DFT results

Formula  Case  Functional  Remark  Alloy formation energy referenced to the corresponding ScSbSeTe2 and ScSbSTe2 sheets [meV atom⁻¹]
Sc3Sb3Se2STe6  2D sheet  PBEsol  doubtful: the cell and its end members may not have kept one structure  0.805